Calculated properties

formula & space group & method & result \\
\hline
La$_5$IrGa$_2$ & Pbam & r2SCAN & Ga 4s electron count per atom (filled states) 1.2; E$_F$-referenced center of mass of the occupied Ga 4s partial DOS -5.64 eV; Ga 4p electron count per atom (filled states) 2.2; E$_F$-referenced center of mass of the occupied Ga 4p partial DOS -1.03 eV \\
Sr$_2$CuAsP & Pmmn & r2SCAN+rVV10 & P 3p electron count per atom (filled states) 4.7; E$_F$-referenced center of mass of the occupied P 3p partial DOS -2.04 eV \\